Computed values

ZnIrMg4 (I4/m), Au_Ir center, 1/10 substitution
functional: r2SCAN meta-GGA
remark: doubtful
substitution energy: 0.04 eV

ZnNi6Hf (P-6m2)
functional: r2SCAN meta-GGA
lattice parameter a: 5.164 angstrom
c lattice constant: 4.114 angstrom
mass density: 10.42 g/cm³
average distance from each atom to its closest neighbor: 2.493 angstrom
average distance from Ni to its 12 nearest neighbors: 2.557 angstrom

hcp aluminum, Sn_Al center, 1/48 substitution
functional: HSE06 hybrid DFT
remark: doubtful
substitution energy: 0.91 eV

WC-type hafnium monosulfide
functional: DFT (PBEsol)
electronic density of states near the Fermi level (within about 0.4 eV): 0.116 states/eV per atom

Bi2Sr4S (I4/mmm)
functional: AM05
volume: 37.2 Å^3/atom

Ti2CoSe4, (110) film, ≈10-Å-thick layer
functional: r2SCAN meta-GGA
electronic density of states near the Fermi level (within about 0.2 eV): 0.403 states/eV per atom
spin polarisation near the Fermi level: -17.79 %
maximum site-projected spin moment: 1.522 μB

SnNb (001) (Cmcm), 4.4 Å thick layer
functional: HSE06 hybrid DFT
remark: doubtful: it includes the strain energy of another functional's geometry
specific surface energy: 1.66 J/m²

ZnSrAsF (100) (P4/nmm), 6.1 Å thick layer
functional: HSE06 hybrid DFT
calculated minimum direct band gap: 1.323 eV

Al2Ga2Mg (I4/mmm)
functional: r2SCAN meta-GGA
electronic density of states near the Fermi level (within about 0.2 eV): 0.265 states/eV per atom

Mn3N2 (R-3c), (0001) surface, 6.8 Å film
functional: DFT (PBEsol)
net magnetic moment μ: 0.96 μB/atom

ordered Ga0.75Al0.25N (11-20) (R3m), 4.7 Å thick layer
functional: DFT (PBEsol)
EA: 4.18 eV

Al2PbGaPt12 (I4/mmm)
functional: MACE-MPA-0 (machine-learned potential)
K_0: 215 GPa